Simulation summary

compound  symmetry  case  measured  method  remark  result
Nb$_4$AsP$_3$  Pmm2  (001) plane strained biaxially by -4.5%, remaining dimensions unchanged  -  PBEsol  -  lowest optical phonon at the zone centre (negative if imaginary) 81.22 cm⁻¹
wurtzite indium(III) antimonide  -  -  InSb (F-43m): thermal conductivity 0.165 W/(cm K) (298 K); InSb (sphalerite, F-43m): thermal conductivity 16 W/(m K) (300 K)  PBEsol  -  lowest optical phonon at the zone centre (negative if imaginary) 28.52 cm⁻¹; mean lattice thermal conductivity at 300 K 10.38 W/(m K); lattice thermal conductivity across the c axis at 300 K 10.07 W/(m K); lattice thermal conductivity along the c axis at 300 K 11.01 W/(m K); mean lattice thermal conductivity at 300 K with a single isotope of each element 10.43 W/(m K)
Hg-Cu compound Hg$_4$Cu  I4/mmm  -  -  PBEsol  without LO-TO splitting  top optical phonon 138 cm⁻¹
MgZn2Hg3S5Se  Cm  -  -  PBEsol  -  volume 23.2 Å³ per atom